{"formula": "Pt3In2", "sg": "P63/mmc", "case": "Mg substituting for In (site 1 of 3), 1 in 16", "xc": "r2SCAN", "N(E) within ~0.4 eV of EF [states/eV per atom]": 0.250}
{"formula": "MgZnGaAl2", "sg": "I4mm", "case": "substitutional mercury impurity at the aluminum site (Hg_Al), 1-in-10 replacement", "xc": "r2SCAN+SOC", "N(E) within ~0.4 eV of EF [states/eV per atom]": 0.221}
{"formula": "HfMoN2", "sg": "P-6m2", "case": "neutral interstitial molybdenum (Mo_i), 32-atom host supercell", "xc": "HSE06", "N(E) within ~0.4 eV of EF [states/eV per atom]": 0.326}
{"formula": "delafossite PdCoO2", "sg": "R-3m", "case": "Sc substituting for Co, 1 in 7", "xc": "OFR2", "N(E) within ~0.4 eV of EF [states/eV per atom]": 0.271}
{"formula": "V3Fe3Al2", "sg": "R3m", "case": "neutral iron vacancy defect (Va_Fe) (site 3 of 3), 32-atom host supercell", "xc": "r2SCAN", "remark": "doubtful", "N(E) within ~0.4 eV of EF [states/eV per atom]": 0.477, "near-EF spin polarization [%]": -26.59, "cell spin magnetic moment [Bohr magnetons]": 13.81, "largest on-site spin moment [Bohr magnetons]": 1.862}
{"formula": "Ti6PtNiSi8", "sg": "Pm", "case": "neutral titanium vacancy defect (Vac_Ti) (site 2 of 6), 32-atom host supercell", "xc": "HISS", "N(E) within ~0.4 eV of EF [states/eV per atom]": 0.386}
{"formula": "B11 TiAu", "sg": "P4/nmm", "case": "Ni substituting for Ti, 1 in 16", "xc": "PBEsol", "N(E) within ~0.4 eV of EF [states/eV per atom]": 0.710}
{"formula": "SrMg4Pd2", "sg": "P42/mnm", "case": "Au substituting for Pd, 1 in 8", "xc": "HSE06", "N(E) within ~0.4 eV of EF [states/eV per atom]": 0.357}